First-principles data

Tin-119 Mössbauer spectra of Se6 Sn1 Ta3 (space group No. 193) was studied in r2SCAN, where its isomer shift (IS) at the Sn site relative to CaSnO3 or SnO2 equals 3.79 mm/s, its Sn quadrupole splitting equals -0.08 mm/s, its Sn-site Vzz equals 0.93 ×10²¹ V/m² and its Sn quadrupolar asymmetry parameter ηQ equals 0.00.
Within r²SCAN+rVV10 shifted to the HSE06 gap, Rb2ReBr5F (space group I4mm) is found to have a n⊥c (λ = 589 nm) of 1.99 and a refractive index nc at 589 nm of 1.86.
Ag3 Au1 Sr2 (space group No. 8) was studied in r2SCAN, where its real relative permittivity (n² − k²) at 633 nm equals -7.0 and its imaginary part of the dielectric constant at a wavelength of 633 nm equals 17.
Within r2SCAN, La1 O24 Y15 (space group No. 5) is found to have a bulk modulus of 146 GPa.